Computed values

LDA gives the (100) surface of NiCo₂Si₆ in Immm (7.6 Å thick film) (remark: doubtful: it includes the strain energy of another functional's geometry) a surface energy σ of 2.03 J m⁻².
PBE predicts that the v(H)× defect in LuSH in P4/nmm (24-atom supercell, elemental reference states) has an E_f of 1.12 eV.
PBEsol gives Rb₃CsH₄ in Pm3̄m a ρ_calc of 2.976 g/cm³, a ⟨d_NN⟩ of 3.016 Å, a unit-cell parameter a of 6.032 Å, a mean bond length at the Rb site for 6-fold coordination of 3.016 Å and a mean bond length at the Cs site for 6-fold coordination of 3.016 Å.
LDA gives the (010) surface of SnGe₂Te₃ in Cm (6.5 Å thick film) (remark: doubtful: it includes the strain energy of another functional's geometry) a surface energy σ of 0.48 J m⁻².
RPBE gives the (112̄0) surface of FeNaO₂ in R3̄m (4.3 Å thick film) a largest atomic spin magnetic moment of 2.661 μ_B.
HSE06@PBE predicts that scheelite WCaO₄ has a computed maximum gap around the Fermi energy of 5.838 eV and a computed occupied-unoccupied gap of 5.838 eV.
PBEsol predicts that the (11-20) surface of Pb4SnSe4Te in R3m (4.3 Å film) has an electron affinity (EA) of 3.38 eV.
optB88-vdW predicts that a sheet of beta-ZrNCl (1-layer slab) has an electron affinity (EA) of 5.10 eV.
r2SCAN gives the Zn(Al) defect (6-fold site) in Al₂SiO₅ in Pnnm (1 out of 8) a substitutional energy of 6.26 eV.
PBE+D4 gives the (100) surface of In2AlN3 in Cmc21 (15.4 Å film) an electron affinity (EA) of 4.40 eV.
r2SCAN+SOC gives the (101) surface of Pb₂Pd in I4/mcm (9.1 Å thick film) (remark: doubtful) a density of states within about 0.2 eV of the Fermi energy of 0.534 states/eV per atom.
PBEsol gives KSb₂ in Fd3̄m (remark: doubtful: the k-mesh, or the interpolation on it, may be too coarse) a density of states within about 0.4 eV of the Fermi energy of 0.272 states/eV per atom.
PBE predicts that the (112̄0) surface of MoWN₂ in P3m1 (7.3 Å thick film) (remark: doubtful: it includes the strain energy of another functional's geometry) has a surface energy σ of 1.34 J m⁻².
PET-OMat-S (machine-learned potential) gives L12 FeNi₃ in Pm3̄m a Voigt–Reuss–Hill shear modulus of 95.16 GPa, a Young's modulus E in the Hill approximation of 238.5 GPa, a C11 of 237.9 GPa, a C12 of 122.8 GPa, a C44 of 133.3 GPa and a Poisson's ratio (Hill) of 0.253. Experiment gives it a C11 of 246 GPa (298 K), a C12 of 148 GPa (298 K) and a C44 of 124 GPa (298 K).
r2SCAN gives the Al(Ge) defect in CoMgGeO₄ in Imma (1 out of 4) (remark: doubtful: it includes the strain energy of another functional's geometry) a substitutional energy of -3.01 eV.
PBE+D3(BJ) predicts that a sheet of GaAlIn₂Se₂Te₂ in Pm (2 layers thick) (remark: doubtful) has a reciprocal of the direction-averaged inverse hole effective mass of 1.675 m_0.